Formula & Space group & System & experiment & Functional & Remark & Result \\
\hline
cubic In$_{4}$PSb$_{3}$ & P$\bar{4}$3m & - & - & DFT-HSE06 & - & theoretical band gap E$_{g}$ 0.4 eV \\
orthorhombic MgO$_{5}$Zn$_{4}$ & Cmc2$_{1}$ & - & - & an optimally tuned hybrid (PBE-based, with a spin-orbit correction) & - & excess of the minimum direct energy gap over E$_{g}$ as predicted by the optimally tuned hybrid 0.00 eV \\
cubic aluminium phosphide (AlP) & F$\bar{4}$3m & temperature: 300 & thermal conductivity = 92 W/(m K) (sphalerite, 300 K), thermal conductivity = 92 W/(m K) (cubic) & Boltzmann equation in PET-MAD, on a structure that the potential relaxed and DFT didn't & - & off-diagonal fraction κ$_{OD}$/κ$_{L}$ at 300 K (phonon Boltzmann transport, MLFF) 0.58 %; fractional four-phonon scattering rate Γ$_{4}$/Γ$_{tot}$ of heat-carrying phonons at 300 K from the Boltzmann transport equation (BTE) using an ML interatomic potential 10.3 %; mean free path above which phonons carry half of the heat at 300 K (Boltzmann transport, machine-learned potential) 184.9 nm; lattice thermal conductivity κ$_{a}$ at 300 K (Boltzmann transport, ML potential) 111.84 W/m·K; lattice contribution to the thermal conductivity along b at 300 K (Boltzmann transport, ML interatomic potential) 111.84 W/m·K; lattice thermal conductivity κ$_{L}$ in the c direction at 300 K from the phonon BTE with a machine learning interatomic potential 111.84 W/m·K \\
orthorhombic Be$_{2}$MgTe$_{3}$ & Cmc2$_{1}$ & - & - & DFT-HSE06 & - & theoretical band gap E$_{g}$ 3.1 eV \\
scheelite-type silver perrhenate & - & (112) slab & - & r2SCAN+rVV10 & - & surface energy per unit area 0.4 J/m^2 \\
CuMg2InS4 & I-42m & - & - & phonons at Γ and the response to a field (r2SCAN+rVV10) & - & AMSET input static dielectric constant ε$_{0}$ 7.9; polar phonon effective energy ħω_eff 43 meV \\
tetragonal CdGeTe$_{4}$Tl$_{2}$ & I$\bar{4}$2m & gap: HSE06, wavelength: 589, thickness: 500 & - & DFT-r2SCAN & - & theoretical Kane energy at the minimum direct band gap 0.00 eV \\
monoclinic O$_{12}$P$_{2}$STi$_{2}$ & Pc & - & - & DFT-HSE06 & - & theoretical lowest direct bandgap 4.57 eV \\
monoclinic LaSe$_{6}$Y$_{3}$ & P2$_{1}$/m & - & - & AMSET without the carriers' screening of phonons (r2SCAN's bands fitted to HSE06's, with spin-orbit coupling) & - & n-type carrier mobility at 600 K computed with AMSET 9 cm2/V·s; maximum n-type power factor at 600 K (AMSET) 3.1 μW/(cm K²); n-type Seebeck coefficient S (10¹⁹ cm⁻³, 600 K, AMSET) -338 uV/K; maximum n-type thermoelectric figure of merit at 600 K for an assumed κ$_{L}$ 0.17; AMSET electron mobility along the second-best axis at 600 K 7 cm2/V·s; inverse electron lifetime due to polar phonons in the impurity-free crystal at 600 K 266.8 per ps \\
K4Pd(PO4)2 & P-1 & - & - & DFT-HSE06 & - & theoretical lowest direct bandgap 4.08 eV \\
C12A7 electride (Ca$_{6}$Al$_{7}$O$_{16}$) & - & - & - & Boltzmann equation in r2SCAN & without scattering by electrons; metallic, and in good metals electrons carry most of the heat; the lattice part leaves out scattering by electrons, so may be too high & r2SCAN Boltzmann-transport lattice thermal conductivity anisotropy (highest/lowest direction) at 300 K 1.00; smallest eigenvalue of the κ$_{L}$ tensor at 300 K (r2SCAN-BTE) 4.48 W/m·K; orientationally averaged κ$_{lat}$ at 300 K from r2SCAN 4.48 W/m·K \\
tetragonal CaNi$_{2}$Si$_{2}$ & I4/mmm & - & - & DFT-r2SCAN & - & electrical resistivity of a square nanowire 8 nm wide at 300 K (r2SCAN, with any SOC correction) 22.0 μΩ-cm; Drude momentum relaxation time of electrons at 300 K in r2SCAN, with any spin-orbit coupling correction included 12.3 fs; electrical resistivity due to phonon scattering at 77 K in the Ziman approximation, using r2SCAN with any correction for spin-orbit interaction 1.73 μΩ-cm; plasma energy ħω_p calculated with r2SCAN, including any SOC shift 5.51 eV; (1/ρ)(dρ/dT) of the phonon-limited resistivity at 300 K in r2SCAN with any SOC correction 0.382 % per K; resistivity anisotropy ρ$_{max}$/ρ$_{min}$ (r2SCAN, with any spin-orbit correction) 1.10 \\
orthorhombic O$_{8}$TiZr$_{3}$ & Fmm2 & (102) slab & - & r2SCAN+rVV10 & - & surface energy per unit area 1.5 J/m^2 \\
orthorhombic Ag$_{10}$Al$_{2}$La & Fmmm & (133) slab & - & DFT-r2SCAN & - & surface energy per unit area 1.1 J/m^2 \\
hexagonal Bi$_{3}$Ca$_{4}$Gd & P$\bar{6}$c2 & - & - & DFT-r2SCAN & - & formation energy -1.0 eV/atom \\
orthorhombic bismuth(III) selenide (Bi$_{2}$Se$_{3}$) & Pnma & - & - & AMSET without the carriers' screening of phonons (r2SCAN's bands fitted to HSE06's, with spin-orbit coupling) & - & n-type carrier mobility at 600 K computed with AMSET 18 cm2/V·s; maximum n-type power factor at 600 K (AMSET) 5.2 μW/(cm K²); n-type Seebeck coefficient S (10¹⁹ cm⁻³, 600 K, AMSET) -327 uV/K; maximum n-type thermoelectric figure of merit at 600 K for an assumed κ$_{L}$ 0.27; AMSET electron mobility along the second-best axis at 600 K 19 cm2/V·s; inverse electron lifetime due to polar phonons in the impurity-free crystal at 600 K 182.2 per ps \\
monoclinic NiO$_{6}$Sb$_{2}$Tc & C2/c & - & - & r2SCAN+U & the magnetic order is undecided & net magnetization 0.0 μ_B/atom \\
ZnAl3 & Pm-3m & - & - & DFT-r2SCAN & - & root-mean-square band velocity at E$_{F}$ 15.95 10⁵ m/s; a-axis plasma energy ħω_p 12.17 eV; b-axis plasma frequency 12.17 eV; Drude plasma frequency for E ∥ c 12.17 eV \\
baddeleyite-type tantalum oxynitride & - & - & - & the Bethe-Salpeter equation for an X-ray absorption spectrum (on r2SCAN's bands) & - & BSE absorption cross-section at the first N K-edge peak 1.39 Mb \\
monoclinic CdCu$_{2}$S$_{2}$SnTe$_{2}$ & C2 & gap: own, wavelength: 365, period: 100, width: 30, height: 150 & - & r2SCAN+rVV10, with independent particles & - & thin-film refractive index (n) at λ = 365 nm 3.20; thin-film extinction coefficient (k) at λ = 365 nm 1.14 \\
rhombohedral SbSn$_{5}$Te$_{4}$ & R$\bar{3}$m & - & - & r2SCAN+rVV10 & - & net magnetization 0.0 μ_B/atom \\
monoclinic LiS$_{2}$Si & P2/c & - & - & r2SCAN+rVV10 & - & crystal density 1.94 g/cm^3; decomposition energy (negative if stable) 61 meV per atom; cohesive energy E$_{c}$ 4.13 eV/atom \\
orthorhombic LaPd$_{4}$Y & Cmcm & - & - & DFT-r2SCAN & - & electrical resistivity of a square nanowire 8 nm wide at 300 K (r2SCAN, with any SOC correction) 37.8 μΩ-cm; Drude momentum relaxation time of electrons at 300 K in r2SCAN, with any spin-orbit coupling correction included 27.7 fs; electrical resistivity due to phonon scattering at 77 K in the Ziman approximation, using r2SCAN with any correction for spin-orbit interaction 4.00 μΩ-cm; plasma energy ħω_p calculated with r2SCAN, including any SOC shift 2.94 eV; phonon-limited temperature coefficient of resistivity α (300 K) 0.348 % per K; resistivity anisotropy ρ$_{max}$/ρ$_{min}$ (r2SCAN, with any spin-orbit correction) 1.61 \\
monoclinic Cu$_{2}$Te$_{3}$Ti & C2/m & - & - & Meep, on r2SCAN+rVV10 & - & wire-grid PER at 248 nm 39.4 dB; wire-grid transmittance T at λ = 248 nm 43 % \\
trigonal LuO$_{4}$Y & P3m1 & - & - & DFT-HSE06 & - & volume 13 Å3/atom \\
rhombohedral Se$_{3}$TeZn$_{4}$ & R3m & - & - & DD-RSH-CAM with spin-orbit coupling & - & theoretical DD-RSH-CAM minimum direct gap minus fundamental gap 0.00 eV \\
cubic AlFeRh$_{2}$ & Fm$\bar{3}$m & (110) slab & - & DFT-r2SCAN & - & surface energy per unit area 2.1 J/m^2 \\
cubic AlGa$_{3}$P$_{4}$ & P$\bar{4}$3m & - & - & DFT-HSE06 & - & volume 20 Å3/atom \\
monoclinic Hf$_{2}$N$_{3}$Zr$_{2}$ & C2/m & - & - & Ziman's formula (on r2SCAN's electron-phonon coupling, with PBEsol's spin-orbit correction) & - & phonon-limited temperature coefficient of resistivity α (300 K) 0.422 % per K \\
TaTe2 & P63mc & - & TaTe2 (C2/m): density = 9.4 g/cm³ & vdW-DF3-opt2 & - & crystal density 9.16 g/cm^3; decomposition energy (negative if stable) 40 meV per atom; DOS at E$_{F}$ 0.94 per eV per atom \\
monoclinic Cu$_{2}$HgSSe$_{3}$Sn & Cm & - & - & DFT-HSE06 & - & theoretical lowest direct bandgap 0.47 eV; crystal density 6.17 g/cm^3; decomposition energy (negative if stable) 3 meV per atom \\
orthorhombic MoN$_{2}$Ti & Pmmn & - & - & DFT-r2SCAN & - & bulk modulus 331 GPa \\